| compound | symmetry | system | functional | remark | result |
|---|---|---|---|---|---|
| tetragonal AgVZr | P4/nmm, No. 129 | - | rev-vdW-DF2 | - | density of states N(E) averaged over approximately E_F ± 0.2 eV 0.861 states/eV per atom |
| monoclinic SbSeCl | C2/m, No. 12 | biaxial ε_∥ = +1%, (100) plane | PET-MAD-S 1.6+D3(BJ) (machine-learned potential) | - | minimum optical phonon frequency ω_min at the Γ point (imaginary modes negative) 33.91 cm⁻¹ |
| tetragonal Al₂InPAs₂ | I-4m2, No. 119 | - | DFT (LDA) | - | Debye characteristic temperature from elastic data 349.0 K; orientationally averaged effective hole mass (harmonic average) 0.203 m_0 |
| tetragonal W₂ScNaO₈ | I-4, No. 82 | - | PET-OMAD-S (machine-learned potential) | without LO-TO splitting | highest-frequency Γ mode without LO–TO splitting 894 cm⁻¹ |
| orthorhombic ZnSbS | Pmn2₁, No. 31 | - | DFT-PBEsol | without LO-TO splitting | highest-frequency Γ mode without LO–TO splitting 353 cm⁻¹ |
| V3C2N | Immm | - | DFT-HSE06 | - | volume 9 Å3/atom |
| WMo2 | Cmme | - | DFT-r2SCAN | - | dimensionless electron–phonon coupling λ_el-ph 0.366; electron mean free path (EMFP) at 300 K 13.45 nm |
| chalcopyrite copper aluminium diselenide | - | - | DFT-HSE06 | without LO-TO splitting | highest-frequency Γ mode without LO–TO splitting 370 cm⁻¹ |